Computed values

Formula	Case	Theory	Remark	Result
gaseous Hf(NMe2)(OEt)	name: (dimethylamido)(ethoxo)hafnium	CCSD(T)//ωB97X-D3(BJ)	not checked against measurements; more diffuse functions might bind the anion more	adiabatic electron affinity 0.03 eV; vertical detachment energy (VDE) of the anion 0.16 eV
gaseous AsH(NEt2)2	name: bis(diethylamino)arsine	B2GP-PLYP-D3(BJ)//ωB97X-D3(BJ)	not checked against measurements; the ion is at best metastable	adiabatic electron affinity -0.55 eV; vertical detachment energy (VDE) of the anion 0.72 eV
gaseous FeO2	name: iron dioxide	B2GP-PLYP-D3(BJ)//ωB97X-D3(BJ)	this method's mean absolute error is over its lab check's limit; a ground state's spin is unsure	adiabatic electron affinity 2.82 eV
gaseous CuCp(N2)	name: (cyclopentadienyl)(dinitrogen)copper	CCSD(T)//ωB97X-D3(BJ)	not checked against measurements; the ion is at best metastable	adiabatic electron affinity -0.39 eV; vertical detachment energy (VDE) of the anion 0.57 eV
gaseous Co(CO)(NO)(NCMe)	name: (acetonitrile)(carbonyl)(nitrosyl)cobalt	CCSD(T)//ωB97X-D3(BJ)	not checked against measurements; the ion may have a lower form	adiabatic EA with rearrangement of the anion 0.97 eV
gaseous NiMe2(tmeda)	name: dimethyl(tetramethylethylenediamine)nickel	B2GP-PLYP-D3(BJ)//ωB97X-D3(BJ)	not checked against measurements	AEA to a weakly bound anionic complex of fragments 0.07 eV; VDE of the anion (dissociated into weakly bound fragments) 2.25 eV
gaseous SbCl2(NHMe2)	name: dichloro(dimethylamine)antimony	ωB97M-V//ωB97X-D3(BJ)	not checked against measurements	adiabatic electron affinity 1.95 eV
gaseous Mn(SiH3)(CO)5	name: pentacarbonyl(silyl)manganese	PBE0-D3(BJ)//ωB97X-D3(BJ)	not checked against measurements	adiabatic electron affinity 0.84 eV; vertical detachment energy (VDE) of the anion 2.39 eV
gaseous BMe2(CH2Ph)	name: (benzyl)dimethylborane	ωB97M-V//ωB97X-D3(BJ)	not checked against measurements; the ion is at best metastable	adiabatic EA with rearrangement of the anion -0.46 eV; vertical detachment energy (VDE) of the structurally rearranged anion 0.52 eV
gaseous PMe(tBu)	name: (tert-butyl)(methyl)phosphorus	ωB97M-V//ωB97X-D3(BJ)	not checked against measurements	adiabatic electron affinity 0.82 eV
gaseous GaCl(hmds)	name: (bis(trimethylsilyl)amido)chlorogallium	ωB97M-V//ωB97X-D3(BJ)	not checked against measurements	adiabatic electron affinity 2.67 eV
gaseous SiCl2(iPr-amd)	name: dichloro(N,N'-diisopropylacetamidinato)silicon	ωB97M-V//ωB97X-D3(BJ)	not checked against measurements	adiabatic EA with rearrangement of the anion 2.19 eV